Calculated properties

Our DFT code (r2SCAN) predicts that GaAs, doped with 10^19.6 cm⁻³ Mg, grown at 475 °C with anion share 0.7 and 10^−1 bar of hydrogen, annealed at 475 °C has a log₁₀ of the hole density in cm⁻³ of 19.60, a decimal logarithm of the solubility in atoms per cubic centimetre of 18.58 and a thermodynamic supersaturation of 0.317 eV.
VASP (PBEsol) predicts that BP:Be ([Be] = 10^19.55 cm⁻³, growth temperature 1100 °C, anion share 0.4) has a log₁₀ of the hole density in cm⁻³ of 19.55, an acceptor level above the valence band maximum of 0.0710 eV and a thermodynamic supersaturation of -0.0625 eV.
VASP (PBEsol with hybrid band edges) predicts that a sample of ZnTe grown at 700 °C (anion share 0.6) with 10^16.7 As and 10^17.4 O dopant atoms per cubic centimeter has a log₁₀ of the hole density in cm⁻³ of 16.72, an acceptor level above the valence band maximum of 0.0495 eV and a thermodynamic supersaturation of 0.715 eV.
Our DFT code (r2SCAN) gives Al-doped 4H-SiC (10^20.68 cm⁻³) grown at 1475 °C with an anion share of 1 a log₁₀ of the hole density in cm⁻³ of 20.68, a log10 of the compensating charge density in cm⁻³ of 17.45, a decimal logarithm of the solubility in atoms per cubic centimetre of 19.89 and a thermodynamic supersaturation of 0.617 eV.
VASP (PBEsol with hybrid band edges) predicts that germanium (dopant: gallium, concentration: 10^20.25 atoms/cm³, growth temperature: 700 °C) has a log₁₀ of the hole density in cm⁻³ of 20.25, a decimal logarithm of the solubility in atoms per cubic centimetre of 20.49 and a thermodynamic supersaturation of -0.160 eV.
HSE (33% exact exchange) defect energies in mass action gives SnSe:Na ([Na] = 10^20.3 cm⁻³, growth temperature 700 °C, anion share 1) a log₁₀ of the hole density in cm⁻³ of 20.30 and a thermodynamic supersaturation of 0.0858 eV.
Our DFT code (r2SCAN) predicts that ZnTe:Na ([Na] = 10^17 cm⁻³, growth temperature 1000 °C, anion share 0.95) has a log₁₀ of the hole density in cm⁻³ of 19.38, an acceptor level above the valence band maximum of 0.0447 eV, a decimal logarithm of the solubility in atoms per cubic centimetre of 18.95 and a thermodynamic supersaturation of -0.495 eV.
VASP (PBEsol with hybrid band edges) predicts that SnS:Na ([Na] = 10^19.7 cm⁻³, growth temperature 450 °C, anion share 1) has a log₁₀ of the hole density in cm⁻³ of 19.70, a log10 of the compensating charge density in cm⁻³ of 13.65 and a thermodynamic supersaturation of -0.149 eV.
VASP (PBEsol) predicts that aluminum-doped 4H-SiC with a doping concentration of 10^20 cm⁻³, annealed at 1200 °C after growth at 1800 °C, an anion share of 0.5 and a hydrogen pressure of 10^−1 bar (remark: hydrogen from H2 or its compound with the anion, whichever gives it the lower chemical potential) has a log₁₀ of the hole density in cm⁻³ of 19.40, an acceptor level above the valence band maximum of 0.160 eV and a thermodynamic supersaturation of -0.241 eV.
VASP (PBEsol) predicts that MoTe2, doped with 10^16.5 cm⁻³ Ti, grown at 675 °C with anion share 1 has a log₁₀ of the hole density in cm⁻³ of 16.49, a decimal logarithm of the solubility in atoms per cubic centimetre of 19.39 and a thermodynamic supersaturation of -0.610 eV.
HSE (25% exact exchange in Si, 33% in Ge) defect energies with mass action predicts that SiGe alloy (Ge content: 30%, B concentration: 10^18.65/cm³, growth: 900 °C in 10^−1.5 bar hydrogen, post-growth anneal: 725 °C) has a log₁₀ of the hole density in cm⁻³ of 18.65 and a thermodynamic supersaturation of -0.0362 eV.
VASP (PBEsol with hybrid band edges) gives WS2:Ta ([Ta] = 10^20.2 cm⁻³, growth temperature 1100 °C, anion share 0) a log₁₀ of the hole density in cm⁻³ of 19.10 and a thermodynamic supersaturation of -0.444 eV.
VASP (PBEsol) gives a sample of GaAs grown at 600 °C (anion share 0.55) with 10^19 Be and 10^18.2 Te dopant atoms per cubic centimeter a log₁₀ of the hole density in cm⁻³ of 18.93, a decimal logarithm of the solubility in atoms per cubic centimetre of 20.54 and a thermodynamic supersaturation of -0.323 eV.
Our DFT code (r2SCAN) predicts that silicon (dopant: gallium, concentration: 10^19.3 atoms/cm³, growth temperature: 1200 °C) has a log₁₀ of the hole density in cm⁻³ of 19.30, a decimal logarithm of the solubility in atoms per cubic centimetre of 20.51 and a thermodynamic supersaturation of -0.535 eV.
VASP (PBEsol with hybrid band edges) predicts that GaSe:Zn ([Zn] = 10^16 cm⁻³, growth temperature 450 °C, anion share 0.9) has a log₁₀ of the hole density in cm⁻³ of 15.24, an acceptor level above the valence band maximum of 0.239 eV, a log10 of the compensating charge density in cm⁻³ of 14.91, a decimal logarithm of the solubility in atoms per cubic centimetre of 15.81 and a thermodynamic supersaturation of 0.0523 eV.
VASP (PBEsol with hybrid band edges) gives WSe2, doped with 10^20.6 cm⁻³ Nb, grown at 1100 °C with anion share 0.66 a log₁₀ of the hole density in cm⁻³ of 20.60, a decimal logarithm of the solubility in atoms per cubic centimetre of 20.86 and a thermodynamic supersaturation of -0.171 eV.